DFT results

CSi3(11-20) surface [P3m1], 5.1 Å thick film; RPBE (remark: doubtful: it includes the strain energy of another functional's geometry); surface energy: 0.8 J/m²
Sn3SiO8 [Cmmm], N_O (next to 1 Si and 2 Sn), 1/16 substitution; HSEsol; calculated widest gap near the Fermi level: 3.043 eV; calculated gap between filled and empty levels: 3.043 eV; net spin moment of the cell: 1 μB; largest spin moment on one atom: 0.626 μB